Simulation summary

When non-crystalline Ti–Hf–Si–Sr–O (23.4 at.% Ti, 4.4 at.% Hf, 4.4 at.% Si, 1.7 at.% Sr and 66.1 at.% O) is calculated with r²SCAN (remark: a learned potential made the glass), the ε(0) is 22.0. When amorphous In20Si16Se64 is calculated with r²SCAN (remark: a learned potential made the glass), the ε(0) is 10.3. We ran r²SCAN on non-crystalline Al–Si–O (36.2 at.% Al, 3.1 at.% Si and 60.6 at.% O) (remark: a learned potential made the glass) and found that its ε(0) is 8.87. When non-crystalline Al–Mg–B–O–N (24.6 at.% Al, 15.4 at.% Mg, 4 at.% B, 51.5 at.% O and 4.5 at.% N) is calculated with r²SCAN (remark: a learned potential made the glass), the ε(0) is 8.20. We ran r²SCAN on non-crystalline Si–Y–P–O (22.4 at.% Si, 7.8 at.% Y, 3.7 at.% P and 66 at.% O) (remark: a learned potential made the glass) and found that its ε(0) is 6.27. We ran r²SCAN on amorphous B51N35C14 at 2.341 g/cm³ (remark: a learned potential made the glass) and found that its ε(0) is 8.19. When non-crystalline AsSeS (atomic ratio As:Se:S = 36:32:32) is calculated with r²SCAN (remark: a learned potential made the glass), the ε(0) is 9.30. We ran r²SCAN on non-crystalline Si–Al–O–N (26.3 at.% Si, 14.2 at.% Al, 31 at.% O and 28.6 at.% N) (remark: a learned potential made the glass) and found that its ε(0) is 7.48. We ran r²SCAN on non-crystalline Ca–Si–Al–O–N (17.6 at.% Ca, 16.7 at.% Si, 9.7 at.% Al, 37.6 at.% O and 18.5 at.% N) (remark: a learned potential made the glass) and found that its ε(0) is 10.8. We ran r²SCAN on non-crystalline GeTeSe (atomic ratio Ge:Te:Se = 40:34:26) (remark: a learned potential made the glass) and found that its ε(0) is 20.7. When non-crystalline Al–Si–Zr–O (26.4 at.% Al, 9.4 at.% Si, 1.9 at.% Zr and 62.3 at.% O) is calculated with r²SCAN (remark: a learned potential made the glass), the ε(0) is 7.01. When non-crystalline Sn–Si–In–O (18 at.% Sn, 9.3 at.% Si, 7.3 at.% In and 65.5 at.% O) is calculated with r²SCAN (remark: a learned potential made the glass), the ε(0) is 11.6. We ran r²SCAN on non-crystalline SiC0.613 (2.631 g/cc) (remark: a learned potential made the glass) and found that its ε(0) is 15.1. We ran r²SCAN on non-crystalline In–Zn–Mg–Ga–O (24.3 at.% In, 8.7 at.% Zn, 8.2 at.% Mg, 2.2 at.% Ga and 56.6 at.% O) (remark: a learned potential made the glass) and found that its ε(0) is 13.5. We ran r²SCAN on non-crystalline Si–Al–B–O (27.3 at.% Si, 3.8 at.% Al, 3.5 at.% B and 65.5 at.% O) (remark: a learned potential made the glass) and found that its ε(0) is 4.04. We ran r²SCAN on amorphous Si72Y28 oxynitride with 52% N (remark: a learned potential made the glass) and found that its ε(0) is 11.3.